Formula & Case & Method & Remark & Result \\
\hline
amorphous In-Ga oxide (In:Ga = 1:5) & nearest metal to an H on metal at an O vacancy holding one H (charge +1) & DFT (r2SCAN) & such values missed their lab check; a learned potential made the glass; some sites aren't minima in HSE06; some sites include a lasting rearrangement of the glass & ⁷¹Ga QCC magnitude (C_Q), avg. of 24 sites where the metal is Ga 18.9 MHz; absolute ⁷¹Ga C_Q (lowest of 24 sites where that metal is Ga) 7.3 MHz; magnitude of the strongest ⁷¹Ga NMR quadrupolar coupling C_Q among 24 such Ga sites 36.4 MHz; SD (1σ) of absolute ⁷¹Ga C_Q values (24 Ga sites) 7.3 MHz; average magnitude of ⁷¹Ga C_Q in GaO_3H_1 environments (16 sites) 19.8 MHz; average magnitude of ⁷¹Ga C_Q in GaO_4H_1 environments (8 sites) 17.2 MHz \\
a-InGaZnO (In:Ga:Zn = 3:1:1) & metal with a share of the trapped electrons at an O vacancy holding one H (charge -1; with two electrons trapped on metals) & DFT (r2SCAN) & such values missed their lab check; a learned potential made the glass; most sites may ionize in a larger cell; some sites aren't minima in HSE06; some sites include a lasting rearrangement of the glass; most sites are probably less stable than at charge +1 & ⁷¹Ga QCC magnitude (C_Q), avg. of 14 sites where the metal is Ga 18.8 MHz; absolute ⁷¹Ga C_Q (lowest of 14 sites where that metal is Ga) 10.1 MHz; magnitude of the strongest ⁷¹Ga NMR quadrupolar coupling C_Q among 14 such Ga sites 35.6 MHz; SD (1σ) of absolute ⁷¹Ga C_Q values (14 Ga sites) 6.9 MHz \\
a-InGaZnO$_4$ (cooling rate 3 K/ps) & nearest metal to an H on metal at an O vacancy holding one H (charge +1) & LAK on r2SCAN geometries & such values missed their lab check; a learned potential made the glass; some sites include a lasting rearrangement of the glass & magnitude of the strongest ⁷¹Ga NMR quadrupolar coupling C_Q among 10 such Ga sites 21.7 MHz; SD (1σ) of absolute ⁷¹Ga C_Q values (10 Ga sites) 3.9 MHz \\
amorphous In-Ga-Zn oxide (In:Ga:Zn = 2:1:3) & nearest metal to an H on metal at an O vacancy holding one H (charge -1; with two electrons trapped on metals) & HSE06 on r2SCAN geometries & such values missed their lab check; a learned potential made the glass; most sites may ionize in a larger cell; some sites aren't minima in HSE06; some sites include a lasting rearrangement of the glass; most sites are probably less stable than at charge +1 & ⁷¹Ga QCC magnitude (C_Q), avg. of 4 sites where the metal is Ga 18.3 MHz; absolute ⁷¹Ga C_Q (lowest of 4 sites where that metal is Ga) 13.9 MHz; magnitude of the strongest ⁷¹Ga NMR quadrupolar coupling C_Q among 4 such Ga sites 26.3 MHz; SD (1σ) of absolute ⁷¹Ga C_Q values (4 Ga sites) 5.4 MHz \\
a-InGaZnO (In:Ga:Zn = 1:2:1) & nearest metal to an H on metal at an O vacancy holding two H (charge +2) & LAK on r2SCAN geometries & such values missed their lab check; a learned potential made the glass; some sites include a lasting rearrangement of the glass & ⁷¹Ga QCC magnitude (C_Q), avg. of 4 sites where the metal is Ga 18.1 MHz; absolute ⁷¹Ga C_Q (lowest of 4 sites where that metal is Ga) 9.4 MHz; magnitude of the strongest ⁷¹Ga NMR quadrupolar coupling C_Q among 4 such Ga sites 27.9 MHz; SD (1σ) of absolute ⁷¹Ga C_Q values (4 Ga sites) 8.9 MHz \\
amorphous In-Ga-Zn oxide (In:Ga:Zn = 1:1:4) & nearest metal to an H on metal at an O vacancy holding one H (charge -1; with two electrons trapped on metals) & HSE06 on r2SCAN geometries & such values missed their lab check; a learned potential made the glass; most sites may ionize in a larger cell; some sites include a lasting rearrangement of the glass; most sites are probably less stable than at charge +1 & ⁷¹Ga QCC magnitude (C_Q), avg. of 5 sites where the metal is Ga 14.5 MHz; absolute ⁷¹Ga C_Q (lowest of 5 sites where that metal is Ga) 7.5 MHz; magnitude of the strongest ⁷¹Ga NMR quadrupolar coupling C_Q among 5 such Ga sites 24.7 MHz; SD (1σ) of absolute ⁷¹Ga C_Q values (5 Ga sites) 6.2 MHz \\
amorphous indium gallium oxide with an atomic In:Ga ratio of 1:2 & metal atom (of those within 4 Å) whose 1s level changes most at an O vacancy (charge +2) & DFT (r2SCAN) & such values missed their lab check; a learned potential made the glass; some sites include a lasting rearrangement of the glass & ⁷¹Ga QCC magnitude (C_Q), avg. of 21 sites where the metal is Ga 28.5 MHz; absolute ⁷¹Ga C_Q (lowest of 21 sites where that metal is Ga) 10.9 MHz; magnitude of the strongest ⁷¹Ga NMR quadrupolar coupling C_Q among 21 such Ga sites 64.5 MHz; SD (1σ) of absolute ⁷¹Ga C_Q values (21 Ga sites) 15.8 MHz; mean absolute ⁷¹Ga quadrupolar coupling constant C_Q for the 3 GaO_3 sites 62.5 MHz; mean absolute ⁷¹Ga quadrupolar coupling constant C_Q for the 16 GaO_4 sites 23.7 MHz \\